Computed values

* NaAgCaPbCl6 (R3, rhombohedral): HSE (remark: doubtful: it includes the strain energy of another functional's geometry) formation energy referenced to the R3 phases of Na2CaPbCl6 and Ag2CaPbCl6 0.449 meV/atom